DFT results

When the complex formed by Hf incorporated on the Ga sublattice and Be incorporated on the Ga sublattice (HfGa–BeGa) in beta-gallium sesquioxide (charge +1, spin 1/2, on the Ga site with 4 O at a mean 1.84 Å and the Ga site with 6 O at a mean 2.00 Å, about C1 symmetry, nucleus: Ga with 6 O at 1.91 to 2.11 Å, 2.11 Å from the atom with the most spin) is calculated with PBEsol on HSE06 geometries (remark: the isotropic part lacks core polarization), the isotropic ⁶⁹Ga hyperfine coupling a is -49.6 MHz and the axial ⁶⁹Ga hyperfine coupling b (A∥ = a + 2b) is -0.91 MHz.
We ran HSE on the complex formed by S incorporated on the N sublattice and Li incorporated on the Ga sublattice (SN–LiGa) in wurtzite gallium mononitride (charge +1, spin 1, about Cs symmetry, nucleus: Ga with 4 N at 1.94 to 1.95 Å, 3.53 Å from the atom with the most spin, mean of 2 alike) (remark: the isotropic part lacks core polarization) and found that its isotropic ⁶⁹Ga hyperfine coupling a is -5.21 MHz and its axial ⁶⁹Ga hyperfine coupling b (A∥ = a + 2b) is 0.26 MHz.